Calculated properties

Task: estimate the PBEsol result for Co$_2$Cu$_3$NiAl$_6$ (space group Pm, no. 6) (+1.5% uniaxial strain along [001]).
Answer: D(E) averaged from about 0.4 eV below to about 0.4 eV above E$_F$ 0.387 states/eV per atom, strain-induced change in total energy 1.542 meV/atom and longitudinal stress in uniaxial tension (+) or compression (−) 2.966 GPa

Q: What does r²SCAN give for Mn$_3$Pt$_2$PdNi$_6$ (space group Pmm2, no. 25)?
A: The D(E) averaged from about 0.4 eV below to about 0.4 eV above E$_F$ is 0.603 states/eV per atom, the spin polarization near the Fermi level is -27.62 % and the max. atomic spin moment m$_s$ is 3.852 Bohr magnetons.

Task: estimate the vdW-DF3-opt1 result for Ti$_3$Rh$_6$SnPb$_2$ (space group Immm, no. 71).
Answer: D(E) averaged from about 0.4 eV below to about 0.4 eV above E$_F$ 0.623 states/eV per atom

Q: What does vdW-DF-C09 give for VSeS (space group Pm, no. 6) (spins ferromagnetic)?
A: The D(E) averaged from about 0.4 eV below to about 0.4 eV above E$_F$ is 0.595 states/eV per atom, the spin polarization near the Fermi level is -8.85 % and the max. atomic spin moment m$_s$ is 0.678 Bohr magnetons.

Q: What does r2SCAN+SOC give for NbVIr$_{10}$ (space group C2/m, no. 12)?
A: The D(E) averaged from about 0.4 eV below to about 0.4 eV above E$_F$ is 0.671 states/eV per atom.

Q: What does LDA give for WAs (space group Cmcm, no. 63)?
A: The D(E) averaged from about 0.4 eV below to about 0.4 eV above E$_F$ is 0.571 states/eV per atom.

Q: What does OFR2 give for As$_3$Se$_3$O (space group P6$_3$/m, no. 176) (remark: doubtful)?
A: The D(E) averaged from about 0.4 eV below to about 0.4 eV above E$_F$ is 0.243 states/eV per atom.

Task: estimate the PBEsol result for Y$_3$Pd$_2$Al$_7$ (space group R$\bar{3}$m, no. 166) (-1% uniaxial strain along [0001]).
Answer: D(E) averaged from about 0.4 eV below to about 0.4 eV above E$_F$ 0.496 states/eV per atom, strain-induced change in total energy 1.079 meV/atom and longitudinal stress in uniaxial tension (+) or compression (−) -1.696 GPa